Simulation summary

Y2LaP3 in P-3m1, No. 164 / r²SCAN / mean Bader effective charge Q_B of La: 1.70 e / mean Bader effective charge Q_B of Y: 1.87 e / mean Bader effective charge Q_B of P: -1.81 e
AuRbH4 in C2/c, No. 15 / r²SCAN / mean Bader effective charge Q_B of Rb: 0.85 e / mean Bader effective charge Q_B of Au: 0.08 e / mean Bader effective charge Q_B of H: -0.23 e
Pt4IrRh5 in P4/mmm, No. 123 / r²SCAN / mean Bader effective charge Q_B of Rh: 0.18 e / mean Bader effective charge Q_B of Ir: -0.05 e / mean Bader effective charge Q_B of Pt: -0.21 e
AgPmSrTe3 in P21/m, No. 11 / r²SCAN+rVV10 / mean Bader effective charge Q_B of Ag: 0.03 e / mean Bader effective charge Q_B of Sr: 1.50 e / mean Bader effective charge Q_B of Pm: 1.75 e / mean Bader effective charge Q_B of Te: -1.09 e
Ni2Al5 in P63/mmc / r²SCAN / mean Bader effective charge Q_B of Ni: -3.69 e / mean Bader effective charge Q_B of Al: 1.48 e
Zn2AuSr5 in I4/mcm, No. 140 / r²SCAN / mean Bader effective charge Q_B of Sr: 1.13 e / mean Bader effective charge Q_B of Au: -2.50 e / mean Bader effective charge Q_B of Zn: -1.50 e
AlGaIrRu in F-43m, No. 216 / r²SCAN / mean Bader effective charge Q_B of Ru: -1.03 e / mean Bader effective charge Q_B of Ir: -1.89 e / mean Bader effective charge Q_B of Ga: 0.74 e / mean Bader effective charge Q_B of Al: 2.19 e
Mn4TaZr in R3m, No. 160 / r²SCAN / mean Bader effective charge Q_B of Zr: 1.35 e / mean Bader effective charge Q_B of Ta: 0.32 e / mean Bader effective charge Q_B of Mn: -0.42 e
Ba5As2 in C2/c, No. 15 / r²SCAN+rVV10 / mean Bader effective charge Q_B of Ba: 0.77 e / mean Bader effective charge Q_B of As: -1.93 e
Zr3Ir2AuZn3 in P-62m / r²SCAN / mean Bader effective charge Q_B of Zr: 1.69 e / mean Bader effective charge Q_B of Ir: -1.92 e / mean Bader effective charge Q_B of Au: -1.28 e / mean Bader effective charge Q_B of Zn: 0.02 e
CsUP2O8 in C2/m, No. 12 / r²SCAN+U / mean Bader effective charge Q_B of Cs: 0.93 e / mean Bader effective charge Q_B of U: 3.04 e / mean Bader effective charge Q_B of P: 3.87 e / mean Bader effective charge Q_B of O: -1.46 e
Pt4CoY2Ge3 in P-4m2, No. 115 / r²SCAN / mean Bader effective charge Q_B of Y: 1.84 e / mean Bader effective charge Q_B of Co: 0.34 e / mean Bader effective charge Q_B of Pt: -1.21 e / mean Bader effective charge Q_B of Ge: 0.27 e